1. 4H-silicon carbide, Ir_Si defect, 4H polytype, charge -2, spin 3/2, on the hexagonal site of Si, about C3v symmetry, nucleus: C with 4 Si at 1.86 to 1.91 Å, 4.77 Å from the atom with the most spin, mean of 6 alike: DFT-HSE06 smallest-magnitude principal value of the ¹³C hyperfine tensor 7.07 MHz, A(¹³C) principal value (second largest in magnitude) 7.08 MHz, largest-magnitude principal value of the ¹³C hyperfine tensor 9.50 MHz, part of the ¹³C hyperfine constant a_iso due to core-electron spin polarization -0.61 MHz
2. amorphous SiO2 with a surface OH density of 4.1 nm⁻², reaction O-H* + SiI4 → O-SiI3* + HI (first ligand exchange), 1.45 nm² cell: rev-vdW-DF2//r²SCAN+rVV10 (remark: r2SCAN+rVV10 missed its lab check on barriers; one patch of a glass that a learned potential made) barrier height ΔE‡ referenced to the adsorbed reactant state 1.18 eV, barrier height measured from the separated reactants 0.40 eV, reverse barrier height measured from the adsorbed product state 1.09 eV, maximum rise in energy from any state to a later one on the full reaction and desorption profile 1.18 eV
3. gaseous Sn(NH2)2, name: diamidotin: binary-encounter-Bethe (BEB) theory on Hartree-Fock orbitals with an ωB97M-V threshold (remark: not checked against measurements) k_iz (Maxwellian, T_e = 2 eV) 5.6e-16 m³/s, k_iz (Maxwellian, T_e = 5 eV) 1.9e-14 m³/s
4. the reaction CH3CH(CH3)OH* → CH3CH(CH2)OH* + H* on Ir(111) precovered with 2.9 CH2CHCH2 per nm², 1.03 nm² cell: RPBE//rev-vdW-DF2 (remark: the layer rearranges into a higher form than its reference, and a lower one may exist; the reactant is unbound in this method, so this means little) transition-state energy relative to the adsorbed reactant 1.14 eV